Simulation summary

hexagonal SrCu [P63/mmc] by GGA-PBEsol -> volume 29.9 Å3/atom
orthorhombic Li2CdCl4 [Imma] by r2SCAN+rVV10 -> theoretical density 3.02 g/cm^3, energy above the lowest-energy combination of other phases 5 meV atom⁻¹, cohesion energy 3.23 eV per atom
NV⁻ in 3C-SiC at (+2, +2, −2)% strain by VASP (PBE, k-mesh) -> ZPL energy 0.7133 eV, Huang-Rhys (HR) factor S 0.884, radiative lifetime 205 ns
20 µm thick 2H-Al2AsP layer with a doping concentration of 4 × 10¹⁵ cm⁻³ by Quantum ESPRESSO (PBE) -> reverse breakdown voltage 312 V, E-field for an electron avalanche coefficient of 10⁴ cm⁻¹ 0.590 MV/cm, threshold energy for hole-initiated impact ionization 2.70 eV
MnNi6Al [Fm-3m] by r²SCAN -> volume 11.1 Å3/atom
AlN: AlN with 2 C and 1 H added, structure 834f3e by our DFT code (PBEsol) -> relative energy (starting structure = 0) -3.60 eV
cubic YAl2 (yttrium dialuminide) [Fd-3m] by r²SCAN -> magnetic moment per atom 0.00 μB per atom
tetragonal BaAl2Si2 [I4/mmm] by r²SCAN -> calculated VBM–CBM gap 0.00 eV
orthorhombic Sr2PdO3 [Immm] by r²SCAN -> formation energy -2.28 eV per atom
rhombohedral ThSn3N [R-3m] by r²SCAN -> theoretical density 7.88 g/cm^3, energy above the lowest-energy combination of other phases 149 meV atom⁻¹, cohesion energy 4.77 eV per atom, density of states at the Fermi level 0.40 per eV per atom
La2Cu3As3 [P6322], (11-22) surface by r²SCAN -> valence band maximum below the vacuum level 3.38 eV
B2 IrAl [Pm-3m], (210) surface by r2SCAN+rVV10 -> WF 4.66 eV
orthorhombic SnTe (tin telluride) [Pnma] by r2SCAN+rVV10 -> theoretical density 6.35 g/cm^3, cohesion energy 3.26 eV per atom [lab value: SnTe (Fm-3m): cohesive energy 568 kJ/mol (heats of formation); SnTe (cubic, Fm-3m): density 6.45 g/cm³]
trigonal Cu2Al3 [P-3m1] by r²SCAN -> bulk elastic modulus 118 GPa
VCr3B4 [Cm], (110) surface by PET-MAD -> transition-state energy ETS for dissociative adsorption of H2O (ML force field for both relaxation and energies) 0.05 eV, MLIP molecular adsorption energy of H2O (MLIP-relaxed structures) -0.81 eV, MLIP energy of adjacent coadsorbed H2O fragments (MLIP-relaxed structures) -0.66 eV
hexagonal Ti2W3CuC4 [P-6m2] by r²SCAN -> volume 11.1 Å3/atom